Q: What does DFT (PBE) give for a neutral Co interstitial in Zr4Co4BiSb3 (P-43m) (24-atom cell) (remark: doubtful: the moment doesn't fit the electron count, so bands are partly filled on this k-mesh)?
A: The net magnetic moment of the simulation cell (spin only) is 2.259 μ_B and the largest on-site spin moment is 1.286 μ_B.

Task: estimate the PBEsol+D3 result for the neutral Ga vacancy (VGa) (next to 1 Ga and 3 Se) in Ga3InSe3S (P3m1, No. 156) (simulation box of 32 atoms) (remark: doubtful).
Answer: net magnetic moment of the simulation cell (spin only) 0.319 μ_B and largest on-site spin moment 0.041 μ_B

Task: estimate the r2SCAN meta-GGA result for a P-for-O substitution (PO) in rutile germanium dioxide (1-in-16 replacement).
Answer: net magnetic moment of the simulation cell (spin only) 1 μ_B and largest on-site spin moment 0.436 μ_B

Task: estimate the DFT (PBEsol) result for the neutral Sb vacancy (VSb) in Al2AsSb (P3m1, No. 156) (simulation box of 36 atoms) (remark: doubtful).
Answer: net magnetic moment of the simulation cell (spin only) 0.406 μ_B and largest on-site spin moment 0.021 μ_B

Q: What does DFT-LDA give for the neutral W vacancy (VW) (site 1 of 2) in MoW3S8 (Imm2, No. 44) (simulation box of 24 atoms) (remark: doubtful: the moment doesn't fit the electron count, so bands are partly filled on this k-mesh)?
A: The net magnetic moment of the simulation cell (spin only) is 0.860 μ_B and the largest on-site spin moment is 0.173 μ_B.

Q: What does r2SCAN meta-GGA give for the neutral Si vacancy (VSi) in beta-silicon nitride (P63/m, No. 176) (simulation box of 28 atoms)?
A: The net magnetic moment of the simulation cell (spin only) is 4 μ_B and the largest on-site spin moment is 0.734 μ_B.

Task: estimate the r2SCAN meta-GGA result for a Ga-for-Mn substitution (GaMn) in rhodochrosite (manganese carbonate) (R-3c, No. 167) (1-in-8 replacement).
Answer: net magnetic moment of the simulation cell (spin only) 4 μ_B and largest on-site spin moment 4.554 μ_B

Q: What does DFT (PBEsol) give for a Cu-for-Zn substitution (CuZn) (4-fold site) in Zn2Co3O8 (P63mc, No. 186) (1-in-4 replacement)?
A: The net magnetic moment of the simulation cell (spin only) is 7 μ_B and the largest on-site spin moment is 0.660 μ_B.

Q: What does DFT-LDA give for a Fe-for-Mo substitution (FeMo) (site 1 of 4) in Mo4SSeTe6 (Pm, No. 6) (1-in-8 replacement)?
A: The net magnetic moment of the simulation cell (spin only) is 2 μ_B and the largest on-site spin moment is 2.274 μ_B.

Task: estimate the DFT (PBEsol) result for a Bi-for-Si substitution (BiSi) in NiCoSi (F-43m, No. 216) (1-in-8 replacement) (remark: doubtful).
Answer: net magnetic moment of the simulation cell (spin only) 10.3 μ_B

Q: What does PBE+D3 give for neutral Cu on the In site (CuIn) in α-copper indium diselenide (simulation box of 32 atoms) (remark: doubtful: the moment doesn't fit the electron count, so bands are partly filled on this k-mesh)?
A: The net magnetic moment of the simulation cell (spin only) is 0.579 μ_B and the largest on-site spin moment is 0.053 μ_B.

Q: What does PBE+D3 give for Al substituting for Pb (3-fold site) in PbZnSSe (P3m1) (12.5% Al) (remark: doubtful: the moment doesn't fit the electron count, so bands are partly filled on this k-mesh)?
A: The net magnetic moment of the simulation cell (spin only) is 0.667 μ_B and the largest on-site spin moment is 0.111 μ_B.